Simulation summary

optB88-vdW//r2SCAN+rVV10 gives the reaction O-H* + GeH4 → O-GeH3* + H2 on SiOCH model surface of methylated a-SiO2 (2.8 Si-CH3/nm², 1.4 OH/nm²) (1.45 nm² cell) (remark: r2SCAN+rVV10 missed its lab check on barriers; one patch of a glass that a learned potential made; the slab may have a lower form) an activation barrier from the adsorbed state of 2.00 eV and an ETS − E(separated reactants) of 1.58 eV.